Computed values

- gas-phase dissociation Sb(SMe)3⁺ → Sb(SMe)2 + SMe⁺ (rearranged): ωB97M-V//ωB97X-D3(BJ) (remark: not checked against measurements) ΔE_diss(0 K) 2.26 eV
- a single Os adatom on Ti(0001): transition-state theory on r2SCAN+rVV10 with PBEsol's prefactor (remark: this method missed its lab check on barriers) hopping rate per path in the easiest direction at 25 °C 1.8e+08 s⁻¹, hopping rate per path in the easiest direction at 100 °C 1.1e+09 s⁻¹, hopping rate per path in the easiest direction at 250 °C 9.5e+09 s⁻¹, hopping rate per path in the easiest direction at 400 °C 3.1e+10 s⁻¹
- the reaction Rh(C2H4)2(acac)* → Rh(C2H4)2* + acac* on Rh(211) precovered with 7.9 O per nm², 1.78 nm² cell, acac: acetylacetonate: rev-vdW-DF2 (remark: this method missed its lab check on clean surfaces' barriers; the barrier may be too high, as the path starts above the reactants' lowest state; the saddle has no imaginary mode on a rigid slab; the layer rearranges into a higher form than its reference, and a lower one may exist; any barrier to entering the layer is left out; DFT didn't follow the whole path) saddle-point energy with respect to the gaseous reactant -0.16 eV
- 4H-SiC [P63mc], Cl on C's site next to interstitial F, on the hexagonal site of C, net spin 1 μB at charge +1 and 0 μB at charge 0: DD-r2SCAN (remark: from an extrapolated curve; such barriers missed their lab check, and real ones can be far lower) classical thermal barrier for hole capture from the 1D configuration-coordinate model, starting charge state 0 2.28 eV
- Ga-Zn-O in the amorphous phase (Ga:Zn at. ratio 2:1), Ga atom (bonded to 4 O; 3.28 Å from the defect) at interstitial H (charge -1; as H on metal; nearest metals Zn at 1.7 Å, Zn at 1.7 Å, Ga at 2.5 Å, Ga at 3.1 Å and Ga at 3.3 Å): DFT (r2SCAN) (remark: not checked against measurements; a learned potential made the glass; usually not the lowest form at this charge; includes a lasting rearrangement of the glass; without the cell's charged background, about 0.2 eV higher per unit of positive charge; with the core hole its sign may differ) ΔEB(Ga 1s, initial state) with respect to the pristine-film Ga average -0.38 eV, Ga 1s binding energy shift in the initial-state approximation, relative to the same atom without the defect -0.22 eV
- theta-Al2O3, O vacancy, at the O site with 3 Al neighbors (average distance 1.83 Å), spin moment 1 μB in the +1 charge state and 0 μB in the 0 charge state, with the 0 charge state in a metastable structure: DD-r2SCAN (remark: one charge is never the lowest (negative U); such values missed their lab check) spectral width of the emission at T = 0 K (e⁻ capture, initial q = +1) 0.71 eV, emission FWHM at 0 K for hole capture in charge state 0 0.76 eV
- molybdenum (110) (clean starting surface, added sulfur coverage 1.2 nm⁻²), recoil ejection of MoS from the surface, kick along the outward normal to the group MoS as a whole with ligands that it shared with its neighbours, which has 10 Mo-Mo and 3 S-Mo bonds to the surface and whose Mo lies 1.66 Å below the highest atom, 0.84 nm² cell at 0 K: PBEsol on r2SCAN geometries (remark: the same calculation in r2SCAN missed its lab check on differences between elements' cohesive energies) ΔE for removal of neutral MoS to infinity (all atoms frozen) 12.96 eV
- clean (110) surface of GaP, etch step CH2F2(g) → CH2F (on 1 P) + F (on 1 Ga) (CH2F2 breaking its C-F bond), 1.25 nm² surface cell: r2SCAN+rVV10 (remark: not checked against measurements) E(TS) − E(adsorbed state) 0.83 eV, energy of the transition state relative to the isolated reactants 0.42 eV, Eb,rev 1.75 eV, effective barrier, defined as the largest rise from any state to a later state 0.83 eV